Compound; Space group; Method; Remark; Result
BaLa2O4; Pnma; r2SCAN's bands fitted to HSE06's (with spin-orbit coupling); -; Eg of the adopted band structure in HSE06 with spin-orbit interaction 4.50 eV
CuCd2GaSe4; I-42m; DFT (r2SCAN); -; "κph,a (300 K, r2SCAN BTE) 3.81 W m⁻¹ K⁻¹; BTE-calculated b-direction phonon thermal conductivity κph at 300 K in r2SCAN 3.81 W m⁻¹ K⁻¹; lattice contribution to the c-axis thermal conductivity at 300 K from Boltzmann transport theory at the r2SCAN level 3.57 W m⁻¹ K⁻¹; r2SCAN BTE mean free path Λ50 at 50% thermal conductivity accumulation at 300 K 115.6 nm; mean κ_lat at 300 K with no phonon–isotope scattering (r2SCAN phonon BTE) 3.76 W m⁻¹ K⁻¹; four-phonon contribution to the total scattering rate of heat-carrying phonons at 300 K (BTE, r2SCAN) 17.7 %"
Zn5SeS4; I-4m2; perturbation theory (r2SCAN); -; electronic dielectric constant supplied to AMSET 5.6
Ho-Pt-Al compound Ho3Pt4Al7; C2/m; DFT (r2SCAN); 4f moments left out; magnetic moment 0.0 μB/atom